Computed values

| formula | space group | method | ratio of bulk modulus to shear modulus | longitudinal speed of sound [km/s] | transverse sound velocity [km/s] | mean acoustic wave velocity [km/s] | θD [K] | lower limit of lattice thermal conductivity [W/m·K] |
|---|---|---|---|---|---|---|---|---|
| Li₂GeTeO₆ | R3 | r2SCAN meta-GGA | 2.34 | 5.40 | 2.82 | 3.15 | 430 | 1.3 |